Computed values

When tetragonal Be1 P2 Zn2 [I-42d] (temperature: 300) is calculated with self-consistent phonons (a learned potential corrected by r2SCAN, on DFT's structure as the potential relaxed it when warm), the lowest static frequency in the superlattice at 300 K by SCPH in a potential corrected to r2SCAN is 47 cm⁻¹, the static frequency of the softest mode that doubles the cell at 300 K by SCPH in a potential corrected to r2SCAN is 50 cm⁻¹, the static frequency of the lowest optical mode at Γ at 300 K by SCPH in a potential corrected to r2SCAN is 73 cm⁻¹, the static frequency of the lowest optical mode at Γ, if it's polar, at 300 K by SCPH in a potential corrected to r2SCAN is 73 cm⁻¹, the anharmonicity σ at 300 K by SCPH in a potential corrected to r2SCAN is 0.32 and the volume at 300 K by SCPH in a potential corrected to r2SCAN is 16.75 Å³ per atom.
We ran PBEsol with the coupling to phonons on NaCl-type PaAs and found that its Sommerfeld coefficient γ is 6.30 mJ/(mol K²).
When orthorhombic As3 Ca3 In1 [Pnma] is calculated with BEEF-vdW, the magnetic moment is 0.0 μB per atom.
We ran isotropic Eliashberg theory in r2SCAN on tetragonal Cu1 H1 P1 [P4/nmm] and found that its superconducting temperature by isotropic Eliashberg theory in r2SCAN is 0.1 K.
When tetragonal Ca1 In1 Tl2 [P4/mmm] is calculated with GGA-PBEsol, the magnetic moment is 0.0 μB per atom.
When monoclinic Bi1 Cl2 I4 Sb1 [Cm] is calculated with HSE, the calculated band gap is 2.4 eV.
When WPt2 [Immm] is calculated with r²SCAN, the formation energy is -0.3 eV per atom.
When trigonal Be2 Mg1 N2 [P-3m1] is calculated with r²SCAN, the electron effective mass is 0.60 electron masses.
We ran r²SCAN on hexagonal In1 Ni1 Y1 [P-62m] and found that its formation energy is -0.5 eV per atom.
When LaAlSn [I41md] is calculated with r²SCAN, the volume is 27 Å³ per atom.
We ran r2SCAN, at 300 K with vibrations on Sr-hardystonite (strontium zinc silicate) and found that its volume at 300 K with vibrations by r2SCAN is 13.96 Å³ per atom.
When hexagonal B4 Cd1 Hf1 Zr2 [P-6m2] is calculated with r²SCAN, the phonon-limited resistivity at 300 K along the best direction is 18.58 μΩ cm, the ratio of the highest to the lowest resistivity by direction is 8.30, the phonon-limited resistivity at 77 K by Ziman's formula in r2SCAN is 4.03 μΩ cm, the rise of the phonon-limited resistivity with temperature at 300 K in r2SCAN is 0.384 % per K, the Drude lifetime of the electrons at 300 K in r2SCAN is 12.0 fs and the plasma energy in r2SCAN is 3.93 eV.
When tetragonal Li1 Ta1 Te4 Tl2 [I-42m] is calculated with r2SCAN+rVV10, the density is 7.11 g/cm³ and the cohesive energy is 3.57 eV/atom.
When tetragonal C2 K2 O6 Zn1 [P-4] is calculated with HSE, the calculated least direct gap is 5.45 eV.
We ran HSE06+D3 on orthorhombic Hf1 Si1 Te4 [Cmc2_1] and found that its calculated band gap is 0.7 eV.
We ran HSE06 with spin-orbit coupling on rhombohedral I6 Pb1 Sn2 [R-3m] and found that its valley splitting of the valence edge in HSE06 is 0.000 meV.
When hexagonal N6 Y1 [P6_3/m] is calculated with r2SCAN, from the optical spectrum, the plasma energy of the free electrons is 1.54 eV.
We ran r²SCAN on Th3ScPb3Bi [Pm-3m] and found that its density is 9.93 g/cm³, its energy above competing phases is 86 meV/atom, its cohesive energy is 4.58 eV/atom and its states at Fermi level is 0.33 per eV per atom.
When orthorhombic Ag1 Li1 Te2 [Pnma] is calculated with r2SCAN+rVV10, the formation energy is -0.4 eV per atom.
When tetragonal Ba1 Sb1 Tl2 [P4/mmm] (wavelength: 633, thickness: 10) is calculated with GGA-PBEsol, the least plasma energy over polarisations is 3.82 eV, the reflectance at 633 nm is 64 %, the plasmonic quality −ε1/ε2 at 633 nm is 0.44, the lightness L* is 85, the redness a* is 0.00 and the yellowness b* is 1.
We ran r2SCAN+U, averaged at 300 K on FeIn3O6 [Ia-3] and found that its mean hole mass is 4.84 mₑ.
When Na4SrAs2 [R-3m] is calculated with HSE, the calculated band gap is 1.1 eV.
When scheelite-type holmium chromate is calculated with a learned potential, Reuss's bound at 300 K, on a structure that the potential relaxed and DFT didn't, the Reuss bulk modulus at 300 K by a learned potential is 155 GPa.
When orthorhombic As1 Rb1 Sr1 [Pnma] is calculated with r2SCAN+rVV10, the calculated band gap is 1.7 eV.